Simulation summary

Measurements on Si0.5Ge0.5 (alloy, amorphous) find an optical gap of 1.43 eV (film, hydrogenated a-Si,Ge:H, about 50 at.% Ge, magnetron sputtered, Tauc plot). Within HSE06, SiGe [P6₃mc] (+1% biaxial strain in the (10-10) plane) is found to have a computed VBM–CBM gap of 0.92 eV. CaMgSbI [R3̄m] was studied in rVV10, where its lowest zone-center optical phonon frequency (negative if imaginary) equals 35.72 1/cm. manganese(II) metasilicate [R3̄] (+1.6% biaxial strain in the (0001) plane) was studied in HSE06, where its net magnetization equals 0.00 Bohr magnetons per atom. SnGe₅ [P3m1] was studied in LDA, where its density of states within about 0.2 eV of the Fermi energy equals 0.060 states/eV per atom. Cu2InGaS4 [I-4] was studied in HSE06, where its lowest zone-center optical phonon frequency (negative if imaginary) equals 74.72 1/cm. Experimentally, unstrained YVO4 (tetragonal, I41/amd) has a refractive index of 2.1 (single crystal, average index) and a size of the birefringence of 0.23 (single crystal, at 589 nm). Within r²SCAN, scheelite-type YVO4 [I41/a] (+2% uniaxial strain along [001]) is found to have a lowest zone-center optical phonon frequency (negative if imaginary) of 147.7 1/cm, a one-third of the trace of the high-frequency dielectric tensor of 4.561, a directionally averaged long-wavelength refractive index of 2.136 and an optical anisotropy Δn (n_e − n_o) of -0.094. WNi2 [Immm] was studied in PBEsol, where its lowest zone-center optical phonon frequency (negative if imaginary) equals 144.0 1/cm, its e-ph coupling constant equals 0.336 and its electron mean free path λ (300 K) equals 6.473 nm. Within MACE-MPA-0 (machine-learned potential), Cd₃In₃P₃SeS₂ [Cm] is found to have a polycrystalline shear wave velocity of 2.078 km s⁻¹ and a Debye temperature from elastic wave velocities of 232.0 K.